First-principles data

formula; space group; case; method; remark; ideal tensile strength estimated at the r2SCAN peak strain [GPa]
Si (silicon); Fd3̄m; uniaxial tension along [100] superimposed on a constant hydrostatic pressure of 8 GPa, other stress components relaxed, stress and strain relative to the hydrostatic state; HSE06 on r2SCAN geometries; "not checked against measurements; a rough estimate, from a coarse k-mesh; in r2SCAN an instability sets in before the peak"; 37.8